Computed values

α-GaN, Ga-site Ca next to Ga-site Ca, charge-state-specific ground-state geometry by DD-r²SCAN (remark: not checked against measurements) => lowest principal value of the elastic dipole tensor for q = -1, EF = E_VBM (positive = expansive) 22.9 eV, intermediate principal value of the elastic dipole tensor (positive = expansive) for charge state -1, Fermi level at the VBM 31.9 eV, largest principal value of the elastic dipole tensor in charge state -1 with the Fermi level at the VBM (positive for lattice expansion) 32.1 eV
4H-SiC, Si-site Al next to Si-site Sc, charge-state-specific ground-state geometry by HSE (remark: the pair may not be bound; not checked against measurements) => lowest principal value of the elastic dipole tensor for q = -2, EF = E_VBM (positive = expansive) 18.7 eV, intermediate principal value of the elastic dipole tensor (positive = expansive) for charge state -2, Fermi level at the VBM 19.9 eV, largest principal value of the elastic dipole tensor in charge state -2 with the Fermi level at the VBM (positive for lattice expansion) 21.6 eV
beta-Ga2O3, Ga-site Mg next to Ga-site Zn, charge-state-specific ground-state geometry by HSE (remark: the supercell may bias an open shell's anisotropy; not checked against measurements) => lowest principal value of the elastic dipole tensor for q = -1, EF = E_VBM (positive = expansive) 5.4 eV, intermediate principal value of the elastic dipole tensor (positive = expansive) for charge state -1, Fermi level at the VBM 7.9 eV, largest principal value of the elastic dipole tensor in charge state -1 with the Fermi level at the VBM (positive for lattice expansion) 9.3 eV
theta-Al2O3 [#12], O-site N next to O-site N, charge-state-specific ground-state geometry by r²SCAN (remark: the pair may not be bound; not checked against measurements) => lowest principal value of the elastic dipole tensor for q = -2, EF = E_VBM (positive = expansive) 7.7 eV, intermediate principal value of the elastic dipole tensor (positive = expansive) for charge state -2, Fermi level at the VBM 10.2 eV, largest principal value of the elastic dipole tensor in charge state -2 with the Fermi level at the VBM (positive for lattice expansion) 11.4 eV
diamond-cubic Ge, divacancy (V2), charge-state-specific ground-state geometry by HSE (remark: the spin is unsure) => lowest principal value of the elastic dipole tensor for q = -3, EF = E_VBM (positive = expansive) -18.2 eV, intermediate principal value of the elastic dipole tensor (positive = expansive) for charge state -3, Fermi level at the VBM -10.3 eV, largest principal value of the elastic dipole tensor in charge state -3 with the Fermi level at the VBM (positive for lattice expansion) -8.9 eV
w-AlN, Al-site Ge next to Al-site Hf, charge-state-specific ground-state geometry by DD-r²SCAN (remark: not checked against measurements) => lowest principal value of the elastic dipole tensor for q = -2, EF = E_VBM (positive = expansive) 13.4 eV, intermediate principal value of the elastic dipole tensor (positive = expansive) for charge state -2, Fermi level at the VBM 29.4 eV, largest principal value of the elastic dipole tensor in charge state -2 with the Fermi level at the VBM (positive for lattice expansion) 32.0 eV
wurtzite ZnO [P63mc], Cu on Zn's site next to interstitial Zn, in its lowest form at each charge by HSE (remark: not checked against measurements) => lowest principal value of the elastic dipole tensor for q = +1, EF = E_VBM (positive = expansive) 12.8 eV, intermediate principal value of the elastic dipole tensor (positive = expansive) for charge state +1, Fermi level at the VBM 13.6 eV, largest principal value of the elastic dipole tensor in charge state +1 with the Fermi level at the VBM (positive for lattice expansion) 17.5 eV
periclase (MgO), Mg-site Sc next to Mg-site Ti, charge-state-specific ground-state geometry by DD-r²SCAN (remark: the pair may not be bound; the supercell may bias an open shell's anisotropy; not checked against measurements) => lowest principal value of the elastic dipole tensor for q = +2, EF = E_VBM (positive = expansive) 8.2 eV, intermediate principal value of the elastic dipole tensor (positive = expansive) for charge state +2, Fermi level at the VBM 9.9 eV, largest principal value of the elastic dipole tensor in charge state +2 with the Fermi level at the VBM (positive for lattice expansion) 10.3 eV
diamond cubic Si, substitutional B atom next to a substitutional Pt atom, charge-state-specific ground-state geometry by r²SCAN => lowest principal value of the elastic dipole tensor for q = +1, EF = E_VBM (positive = expansive) -11.6 eV, intermediate principal value of the elastic dipole tensor (positive = expansive) for charge state +1, Fermi level at the VBM -11.6 eV, largest principal value of the elastic dipole tensor in charge state +1 with the Fermi level at the VBM (positive for lattice expansion) -11.3 eV
alpha-quartz SiO2 [#154], Si-site Al next to Si-site Zr, charge-state-specific ground-state geometry by HSE (remark: the supercell may bias an open shell's anisotropy; not checked against measurements) => algebraically smallest eigenvalue of Pij, the elastic dipole tensor, in the 0 charge state (positive if the crystal expands) 1.1 eV, middle principal value of the elastic dipole tensor Pij at q = 0 (positive = expands the crystal) 3.3 eV, highest principal component of the elastic dipole tensor, P_max (charge state 0, positive for expansion of the host) 11.1 eV
C [#227], substitutional Be atom next to a substitutional Mg atom, charge-state-specific ground-state geometry by HSE => lowest principal value of the elastic dipole tensor for q = -2, EF = E_VBM (positive = expansive) 17.2 eV, intermediate principal value of the elastic dipole tensor (positive = expansive) for charge state -2, Fermi level at the VBM 40.9 eV, largest principal value of the elastic dipole tensor in charge state -2 with the Fermi level at the VBM (positive for lattice expansion) 40.9 eV
c-In2O3, In-site Ge next to O-site N, charge-state-specific ground-state geometry by r²SCAN (remark: the supercell may bias an open shell's anisotropy; not checked against measurements) => lowest principal value of the elastic dipole tensor for q = +3, EF = E_VBM (positive = expansive) -1.6 eV, intermediate principal value of the elastic dipole tensor (positive = expansive) for charge state +3, Fermi level at the VBM 4.0 eV, largest principal value of the elastic dipole tensor in charge state +3 with the Fermi level at the VBM (positive for lattice expansion) 11.8 eV
monoclinic ZrO2, Zr-site Ga next to O-site N, charge-state-specific ground-state geometry by r²SCAN (remark: the supercell may bias an open shell's anisotropy; not checked against measurements) => lowest principal value of the elastic dipole tensor for q = +3, EF = E_VBM (positive = expansive) 1.4 eV, intermediate principal value of the elastic dipole tensor (positive = expansive) for charge state +3, Fermi level at the VBM 8.1 eV, largest principal value of the elastic dipole tensor in charge state +3 with the Fermi level at the VBM (positive for lattice expansion) 11.1 eV
rhombohedral perovskite LaAlO3, La-site Ca next to O-site N, charge-state-specific ground-state geometry by r²SCAN (remark: rough, as the host's stress is far from linear; not checked against measurements) => lowest principal value of the elastic dipole tensor for q = +2, EF = E_VBM (positive = expansive) -0.8 eV, intermediate principal value of the elastic dipole tensor (positive = expansive) for charge state +2, Fermi level at the VBM 4.5 eV, largest principal value of the elastic dipole tensor in charge state +2 with the Fermi level at the VBM (positive for lattice expansion) 20.3 eV
sinoite (Si2N2O), Si-site Al next to N on the O site, charge-state-specific ground-state geometry by HSE (remark: the pair may not be bound; not checked against measurements) => lowest principal value of the elastic dipole tensor for q = -2, EF = E_VBM (positive = expansive) 5.5 eV, intermediate principal value of the elastic dipole tensor (positive = expansive) for charge state -2, Fermi level at the VBM 10.0 eV, largest principal value of the elastic dipole tensor in charge state -2 with the Fermi level at the VBM (positive for lattice expansion) 17.8 eV
monoclinic HfO2, O-site F next to Hf-site Lu, charge-state-specific ground-state geometry by DD-r²SCAN (remark: not checked against measurements) => algebraically smallest eigenvalue of Pij, the elastic dipole tensor, in the 0 charge state (positive if the crystal expands) 3.5 eV, middle principal value of the elastic dipole tensor Pij at q = 0 (positive = expands the crystal) 6.2 eV, highest principal component of the elastic dipole tensor, P_max (charge state 0, positive for expansion of the host) 9.7 eV
zinc-blende InP [#216], In-site Si next to the H interstitial, charge-state-specific ground-state geometry by r²SCAN => algebraically smallest eigenvalue of Pij, the elastic dipole tensor, in the 0 charge state (positive if the crystal expands) -5.9 eV, middle principal value of the elastic dipole tensor Pij at q = 0 (positive = expands the crystal) -5.9 eV, highest principal component of the elastic dipole tensor, P_max (charge state 0, positive for expansion of the host) -5.3 eV
cubic CdTe, Te vacancy next to the H interstitial, charge-state-specific ground-state geometry by HSE (remark: not checked against measurements) => lowest principal value of the elastic dipole tensor for q = -1, EF = E_VBM (positive = expansive) -11.7 eV, intermediate principal value of the elastic dipole tensor (positive = expansive) for charge state -1, Fermi level at the VBM -11.1 eV, largest principal value of the elastic dipole tensor in charge state -1 with the Fermi level at the VBM (positive for lattice expansion) -5.7 eV
HfZrO4 [Pc], Al on Zr's site next to F on O's site, an ordered alloy, in its lowest form at each charge by HSE (remark: not checked against measurements) => algebraically smallest eigenvalue of Pij, the elastic dipole tensor, in the 0 charge state (positive if the crystal expands) -8.2 eV, middle principal value of the elastic dipole tensor Pij at q = 0 (positive = expands the crystal) -3.4 eV, highest principal component of the elastic dipole tensor, P_max (charge state 0, positive for expansion of the host) 3.4 eV
zircon-type HfSiO4, Si-site P next to Si-site P, charge-state-specific ground-state geometry by r²SCAN (remark: the pair may not be bound; not checked against measurements) => lowest principal value of the elastic dipole tensor for q = -2, EF = E_VBM (positive = expansive) 4.5 eV, intermediate principal value of the elastic dipole tensor (positive = expansive) for charge state -2, Fermi level at the VBM 16.3 eV, largest principal value of the elastic dipole tensor in charge state -2 with the Fermi level at the VBM (positive for lattice expansion) 17.7 eV
cubic Y2O3 [Ia-3], Ca on Y's site next to N on O's site, in its lowest form at each charge by HSE (remark: the supercell may bias an open shell's anisotropy; not checked against measurements) => lowest principal value of the elastic dipole tensor for q = +1, EF = E_VBM (positive = expansive) -2.2 eV, intermediate principal value of the elastic dipole tensor (positive = expansive) for charge state +1, Fermi level at the VBM 4.6 eV, largest principal value of the elastic dipole tensor in charge state +1 with the Fermi level at the VBM (positive for lattice expansion) 10.0 eV
cubic BAs, Sb interstitial, most stable configuration on the diffusion path by r²SCAN (remark: not checked against measurements) => lowest principal value of the elastic dipole tensor for q = +1, EF = E_VBM (positive = expansive) 25.3 eV, intermediate principal value of the elastic dipole tensor (positive = expansive) for charge state +1, Fermi level at the VBM 30.5 eV, largest principal value of the elastic dipole tensor in charge state +1 with the Fermi level at the VBM (positive for lattice expansion) 49.7 eV
sphalerite ZnSe, Se-site Cl next to a Zn vacancy, charge-state-specific ground-state geometry by HSE (remark: not checked against measurements) => lowest principal value of the elastic dipole tensor for q = -1, EF = E_VBM (positive = expansive) -4.2 eV, intermediate principal value of the elastic dipole tensor (positive = expansive) for charge state -1, Fermi level at the VBM -4.2 eV, largest principal value of the elastic dipole tensor in charge state -1 with the Fermi level at the VBM (positive for lattice expansion) -3.3 eV
zinc-blende GaP, Ga-site Cd next to P-site Te, charge-state-specific ground-state geometry by HSE (remark: not checked against measurements) => algebraically smallest eigenvalue of Pij, the elastic dipole tensor, in the 0 charge state (positive if the crystal expands) 11.2 eV, middle principal value of the elastic dipole tensor Pij at q = 0 (positive = expands the crystal) 13.6 eV, highest principal component of the elastic dipole tensor, P_max (charge state 0, positive for expansion of the host) 13.6 eV